1. Rh(Me-amd)(CO)2 + NH3 → RhH(Me-amd)(NH2)(CO)2 (oxidative addition, gas phase), Me-amd: N,N'-dimethylacetamidinate: r2SCAN-D4//ωB97X-D3(BJ) (remark: the same calculation in ωB97M-V missed its lab check on activation energies) singlet TS enthalpy relative to isolated reactants (T = 298 K) 150.7 kJ/mol
2. SiO2 on Si0.75Ge0.25(001) biaxially strained to the Si lattice constant, Si atom (bonded to 1 O at 1.66 Å, 2 Si at 2.36 to 2.60 Å and 1 Ge at 2.40 Å; 1.4 Å from the defect's centre; 0.8 Å into the Si0.75Ge0.25 from the interface) at an O vacancy (charge 0; 0.3 Å into the Si0.75Ge0.25 from the interface) in a stack: HSE06 (remark: one small model of the interface; the alloy is an ordered stand-in) ground-state Si partial charge from intrinsic atomic orbitals 0.58 e
3. bare W(110) slab, reaction Mo(CO)6 → Mo(CO)5* + CO* at a full inhibitor layer of butyltrihydroxysilane (bound by Si(nBu)(OH)3 → SiC4H11O3* + ½ H2; 5.4 per nm²), less one molecule per cell,, A = 1.48 nm² per cell: r2SCAN+rVV10 (remark: not checked against measurements; from a constrained structure, not a true saddle; the inhibitors move aside, over an unknown barrier; the reference layer relaxed to a lower form) transition-state level, with the zero of energy at the separated reactants 1.04 eV, reaction barrier from the adsorbed state 1.63 eV, ΔE‡ shift of the TS level by the inhibitor (inhibited − uninhibited, best site on each) 6.64 eV
4. the gas-phase dissociation InMe2(GeH3)⁺ → InMe(GeH3) + CH3⁺: ωB97M-V//ωB97X-D3(BJ) (remark: not checked against measurements) ΔE of dissociation at 0 K 4.54 eV
5. hexagonal AlN (P63mc, hexagonal), I1 stacking fault on (0001), in-plane biaxial strain of +2% (positive = tensile): LDA on r2SCAN geometries (remark: not checked against measurements) fault energy per unit area 137 mJ/m²
6. Si(111), with one H on each top Si atom, after replacing 2.6 H per nm² by I, removal of one surface atom as SiI(g), 1.15 nm² cell: RPBE//r2SCAN+rVV10 (remark: not checked against measurements; an upper bound) energy cost of removal at the easiest site found, with any ligands abstracted from the surface 5.15 eV
7. amorphous In-Zn mixed oxide with a molar In-to-Zn ratio of 1:1, O atom (bonded to 3 In and 1 Zn; 2.97 Å from the defect) at an O vacancy (charge +2; the missing O was bonded to 3 In and 2 Zn; nearest metals In at 2.0 Å, In at 2.4 Å, Zn at 2.5 Å, Zn at 2.7 Å and In at 2.7 Å): r2SCAN (remark: not checked against measurements; a learned potential made the glass; without the cell's charged background, about 0.2 eV higher per unit of positive charge; with the core hole its sign may differ) initial-state O 1s binding energy relative to the average for oxygen in the defect-free film -0.12 eV, initial-state ΔBE(O 1s) vs. the same atom without the defect 0.12 eV
8. dissociative electron capture by gaseous SiF3(SH) to form the SiF3⁻ anion and neutral SH: r2SCAN-D4//ωB97X-D3(BJ) (remark: not checked against measurements) thermochemical threshold Eth(0 K) 1.81 eV